the aqueous cleavage of the Ge-Ge bond of GeH2-Ge on an edge of a ten-atom cage cut from germanium and capped with H, as on a (100) face (a cluster model of germanium) by HF, 3 further explicit waters, etchant at 1 mol/L, direct path with no adduct by ωB97M-V/SMD//B3LYP-D4 (remark: this method missed its lab check; the change with temperature is unreliable; ωB97M-V's barriers for Ge and SiGe are far above those from measured etch rates) -> activation free energy at 80 °C (largest rise from the reactants or any earlier minimum) 173.1 kJ/mol, log₁₀(k_TST/s⁻¹) per bond (80 °C, [etchant] = 1 M) -12.7
CuAu-I ordered In0.5Ga0.5As (P-4m2), Pd_Ga center, total spin moment of 1 μB in the 0 charge state and 0 μB in the -1 charge state by DD-r2SCAN -> generalised configuration coordinate offset ΔQ between the 0 and -1 charge states 3.83 amu^½ Å, largest single-atom relaxation between charge states 0 and -1 0.23 Å
gas-phase dissociation W(O)Et4 → WEt4 + O by B2GP-PLYP-D3(BJ)//ωB97X-D3(BJ) (remark: not checked against measurements) -> bond dissociation energy D_0 6.73 eV
excess argon atom in a-TiSi, in one cell, at the highest saddle of the easiest endless path, with nearby atoms Ti 2.31, Ti 2.33, Ti 2.38, Ti 2.52, Ti 2.92 Å away, without zero-point energy by RPBE on rescaled r2SCAN geometries (remark: not checked against measurements; a most stable site has a host atom moved to another place, and a lower one may have been missed; for H in metallic glasses such barriers are mostly above the measured ones; a learned potential made the glass) -> diffusion activation energy ED 3.21 eV